Simulation summary

## Ru2Si, (010) film, about 8 Å thick
HSE12 results
density of states within about 0.2 eV of the Fermi energy: 0.272 states/eV per atom

## Ta2Fe3Co (space group R-3m), neutral Ta-on-Fe antisite, 24-atom cell
PBEsol+DMFT results
largest persistent d-electron local moment in the paramagnet: 0.855 μ_B
max. instantaneous d moment: 1.980 μ_B

## AlAg5(010) slab (space group Cmmm, orthorhombic), film 12.1 angstroms in thickness
SOGGA results
remark: doubtful
density of states within about 0.2 eV of the Fermi energy: 0.268 states/eV per atom

## RuMgAs (space group Pnma, orthorhombic), substitutional Sn impurity at the As site (Sn_{As}), 1 of 8 replaced
LAK results
density of states within about 0.4 eV of the Fermi energy: 0.396 states/eV per atom

## TaNbMo4P6 (space group P-6m2), neutral Mo vacancy (site 1 of 2), 48-atom cell, from the pure elements
r²SCAN results
remark: doubtful
formation enthalpy: 2.77 eV

## MnLaNP (space group P4/nmm, tetragonal), neutral vacant P site (Vac_{P}), 32-atom simulation cell, with respect to the elemental phases
GGA-PBEsol results
formation enthalpy: 5.47 eV

## ZnP2(100) slab (space group Pna21, orthorhombic), film 4.6 angstroms in thickness
r²SCAN results
γ_surf: 0.61 J m⁻²

## HfPd2Si2 (space group I4/mmm)
PET-MAD-S 1.6 (machine-learned potential) results
V/N: 15.5 A^3/atom

## PdIr4Nb5(110) slab (space group P4/mmm, tetragonal), film 8.0 angstroms in thickness
LDA results
remark: doubtful: it includes the strain energy of another functional's geometry
γ_surf: 3.23 J m⁻²

## BaGeP2(110) slab (space group I-42d, tetragonal), film 5.1 angstroms in thickness
HISS results
valence band maximum below the vacuum level: 4.73 eV

## NbSi4C5 (space group I-4m2, tetragonal), neutral antisite Si on the Nb sublattice (Si_{Nb}), 50-atom supercell
GGA-PBEsol results
remark: doubtful: the cells may differ in a second way, such as a distortion that only some of them made, so their differences needn't come from the stated change
density of states within about 0.4 eV of the Fermi energy: 0.171 states/eV per atom

## Ca2AlF8 (space group C2/m)
mBEEF results
density of states within about 0.4 eV of the Fermi energy: 1.099 states/eV per atom

## BiGaPt2Zr2 (space group I-42d, tetragonal)
HSEsol+SOC results
electron effective mass: 0.75 m_0

## Cu13Pd3 (space group Amm2, orthorhombic)
r²SCAN results
density of states within about 0.4 eV of the Fermi energy: 0.291 states/eV per atom

## Zr2MoCu (space group P4/mmm)
LDA results
remark: doubtful: it includes the strain energy of another functional's geometry
formation enthalpy: -0.10 eV per atom

## In2CuAgAu2 (space group P-4m2, tetragonal), neutral H in an interstitial position (H_{i}), 24-atom supercell
r²SCAN+SOC results
density of states within about 0.4 eV of the Fermi energy: 0.353 states/eV per atom